At the r2SCAN with HSE06 band edges level, the W vacancy in Ag6W3O8(TeO3)4 (space group C2/c, #15) (site 8f at 0.16 0.31 0.34) shows a number of unpaired electrons in the -2 charge state of 2 and a number of unpaired electrons in the -6 charge state of 0.00.